According to r2SCAN meta-GGA, CdSe [P63mc] (wurtzite structure, in tension along [2-1-10], other stresses relaxed) has a lateral strain normal to both the tensile axis and [0001] at 23.1% elongation of -16.7 %.

According to GGA-PBEsol, cubic equiatomic iron-cobalt [Pm-3m] ([110] tensile deformation with full transverse and shear relaxation) (remark: past the first instability in PBEsol) has a lateral strain ε_lat parallel to [001] at 15% axial extension of -6.2 %, a lateral strain ε_lat parallel to [001] at 17.5% axial extension of -7.1 %, a lateral strain ε_lat parallel to [001] at 20% axial extension of -8.2 %, a lateral strain ε_lat parallel to [001] at 22.5% axial extension of -8.8 %, a lateral strain ε_lat parallel to [001] at 25% axial extension of -9.5 % and a lateral strain ε_lat parallel to [001] at 27.5% axial extension of -11.2 %.

According to r2SCAN meta-GGA, cubic gallium antimonide [F-43m] (under uniaxial compression along [111], all other stress components relaxed) has a lateral strain normal to both the load axis and [1-10] at 0.8% axial compression of 0.1 %, a lateral strain normal to both the load axis and [1-10] at 2% axial compression of 0.4 %, a lateral strain normal to both the load axis and [1-10] at 4% axial compression of 0.8 %, a lateral strain normal to both the load axis and [1-10] at 6% axial compression of 1.3 %, a lateral strain normal to both the load axis and [1-10] at 8% axial compression of 1.9 % and a lateral strain normal to both the load axis and [1-10] at 10% axial compression of 2.5 %.

According to r2SCAN meta-GGA, hexagonal indium nitride [P6_3mc] (B4 structure, tensile axis ∥ [2-1-10], uniaxial stress state) has a lateral strain normal to both the tensile axis and [0001] at 15% elongation of -6.8 %, a lateral strain normal to both the tensile axis and [0001] at 17.5% elongation of -8.2 %, a lateral strain normal to both the tensile axis and [0001] at 18.7% elongation of -9.2 % and a lateral strain normal to both the tensile axis and [0001] at 20% elongation of -10.4 %.